At the HSE06 ΔSCF on r2SCAN geometries level, an In atom (neighbours O at 2.01, 2.02, 2.13, 2.30 and 2.46 Å; nearest metal Zn at 3.18 Å; 3.83 Å from the defect) at interstitial H (charge +1; as a hydroxyl; nearest metals Ga at 2.3 Å, Ga at 2.7 Å, In at 2.8 Å, Zn at 2.9 Å and In at 3.0 Å) in amorphous InGaZnO4 (cooled at 3 K/ps) (remark: not checked against measurements; a learned potential made the glass; includes a lasting rearrangement of the glass; without the cell's charged background, about 0.2 eV higher per unit of positive charge) shows an In 3d BE shift vs. mean In BE of the defect-free film of 0.01 eV. At the PBEsol + dilute-defect thermodynamics level, interstitial Li in Al3Li (Pm-3m) (in an open site, not as a dumbbell, lowest such form found) (remark: not checked against measurements) shows an Arrhenius formation energy at 300 °C at exact stoichiometry of 2.21 eV, an E_f^eff (300 °C, 0.2 at.% excess Al) of 2.25 eV and an E_f^eff (300 °C, 0.2 at.% excess Li) of 2.16 eV. At the ωB97M-V/C-PCM//B3LYP-D4 level, the aqueous cleavage of the Si-H bond of Si(OSiH3)(SiH3)(OH)-H (a cluster model of silicon with oxygen) by OH⁻ (3 additional explicit H₂O, etchant at 1 mol L⁻¹, associative reaction path) (remark: this method missed its lab check) shows a G(reactant complex) − G(separated reactants) at 25 °C of -15.1 kJ/mol, a Gibbs energy change at 25 °C on going from the separated reactants to transition state 1 (Si-O formation accompanied by 2 H transfers) of 24.9 kJ/mol, a free energy of intermediate 1 (adduct) at 25 °C with respect to the separated reactants of -4.6 kJ/mol, a relative free energy of TS2 at 25 °C (Si-H cleavage, separated reactants taken as zero) of 20.5 kJ/mol, a relative Gibbs energy ΔG of INT2 (bond cleaved, incoming group bound to the central atom, 25 °C, separated reactants as zero) of 1.9 kJ/mol and a G_rel of the product complex (25 °C, reference: infinitely separated reactants) of -107.7 kJ/mol. At the binary-encounter-Bethe (BEB) theory on Hartree-Fock orbitals with an ωB97M-V threshold level, gaseous W(OH)3 (name: trihydroxotungsten) (remark: not checked against measurements; Hartree-Fock's electronic state may differ from DFT's; a ground state's spin is unsure) shows a total electron-impact ionization cross section at 50 eV of 9.48 Å², a total electron-impact ionization cross section at 70 eV of 10.3 Å², a total electron-impact ionization cross section at 100 eV of 10.4 Å², a total electron-impact ionization cross section at 200 eV of 8.75 Å², a total electron-impact ionization cross section at 500 eV of 5.40 Å² and a total electron-impact ionization cross section at 1000 eV of 3.34 Å². At the optB88-vdW//rev-vdW-DF2 level, the reaction Ru(acac)3* → Ru(acac)2* + acac* on Ru(0001) precovered with 3.8 NH per nm² (1.59 nm² cell, acac: acetylacetonate) (remark: the same calculation in rev-vdW-DF2 missed its lab check on clean surfaces' barriers; the barrier may be too high, as the path starts above the reactants' lowest state; DFT didn't follow the whole path) shows an activation energy (E_a) relative to the adsorbed reactant state of 0.56 eV. According to r2SCAN+rVV10, N-adsorbed Al(111) (θ = 14.5 N/nm², initially adsorbate-free surface) (surface unit cell of 0.83 nm²) (remark: a rebuilt layer, which a real surface needn't reach) has a back-bond scission count per cell of 18. According to rev-vdW-DF2//r2SCAN+rVV10, the reaction 2 As (top layer) → As2(g) + a dimer vacancy (desorption of a group V dimer) at the two atoms of one dimer (bare As and bare As) on pristine GaAs(001) c(4×4)β (at the center dimer of a dimer block, 1.28 nm² supercell) (remark: not checked against measurements; for the first to leave a perfect terrace) has an energy change of reaction, final state = separated products of 4.27 eV. At the PBEsol ΔSCF on r2SCAN+rVV10 geometries level, a C atom (in C2H6Al; bonded to 3 H and Al, and to Mo of the surface) of reacted AlMe2Cl (split into C2H6Al (on Mo) and Cl (on Mo)) on uncovered (110) face of molybdenum (adsorbed at a surface density of 0.89 × 10¹⁴ per cm²) (remark: its lab check passed, but had no case like this; other products may be lower) shows a BE(C 1s) relative to the Fermi edge with single-line experimental calibration of 283.48 eV. According to HSE, substitutional N on the O site in yttrium aluminum garnet (Al₅Y₃O₁₂) has a distance between N and its nearest neighbor O in the +5 charge state of 1.21 Å, a N displacement from the ideal lattice site, charge state +5 of 1.49 Å, a distance between N and its nearest neighbor O in the +4 charge state of 1.31 Å, a N displacement from the ideal lattice site, charge state +4 of 1.42 Å, a distance between N and its nearest neighbor O in the +2 charge state of 1.40 Å and a N displacement from the ideal lattice site, charge state +2 of 0.69 Å. At the RPBE at r2SCAN's lattice level, interstitial C in β-Ga2O3 (C2/m) (charge 0, at a 3-fold site of O, C1 symmetry, local vibrational mode: the highest of 2, mainly a stretch of O-C) (remark: its lab check passed, but had no case like this) shows a ν_harm of 1509 1/cm. According to PBEsol ΔSCF on r2SCAN geometries, an O atom (bonded to 2 Si at 1.64 to 1.65 Å with an angle of 129°; 3.2 Å into the amorphous SiO2 from the electrode's outer plane) in a stack of sandwich of non-crystalline SiO₂ between ruthenium (0001) slabs enriched in oxygen by 1.1 atoms per nm² (remark: atoms' shifts narrowly missed their lab check; one small model of the interface; the shift's zero is unsure by a few tenths of an eV) has a ΔBE(O 1s) vs. the mean in amorphous SiO₂ at 3–5.5 Å from the metal of -0.57 eV, an O 1s core-level shift in the initial-state approximation with respect to the mean line in the amorphous SiO₂ between 3 and 5.5 Å from the metal of 0.10 eV and a ΔBE(O 1s) from final-state screening (vs. a-SiO₂ average at 3–5.5 Å from the metal) of -0.67 eV. According to HSE06 on r2SCAN+rVV10 geometries, a c-ZrO₂ (100) slab in vacuum (Fm-3m, 8 cation layers) (pristine surface, fixed symmetry) (remark: not checked against measurements) has an E(parent bulk) − E(monoclinic P21/c bulk) of 169.9 meV per cation.